Si substituted for Mo at the coincidence heterointerface between (110)-oriented tetragonal MoSi2 and (0001)-oriented β-Si3N4 (3:1 surface-cell coincidence at 29.9° rotation, Si3N4 strained by 3.1% and 2.8%, one antisite atom per 0.53 nm²) was studied in RPBE (remark: the same calculation in r2SCAN missed its lab check; an idealized interface, with no sites tried inside the Si3N4; the two sides sheared, so it depends on the coverage; the fracture surfaces are metastable; includes a transfer of charge that parted faces wouldn't have), where its Rice-Wang change in the work of separation per antisite atom (negative if embrittling) (antisite atom on the Si3N4 fracture surface) equals -0.16 eV.
aluminum atom replacing rhodium at the Σ3 [1-10](111) symmetric tilt grain boundary in RhAl of CsCl type (areal concentration: one antisite defect in every 0.61 nm²) was studied in r²SCAN (remark: not checked against measurements; the fracture surfaces are metastable), where its Rice-Wang change in the work of separation per antisite atom (negative if embrittling) (antisite atom at its most stable site on either fracture surface) equals -1.13 eV and its change in the work of separation per area (antisite atom at its most stable site on either fracture surface) equals -0.29 J/m².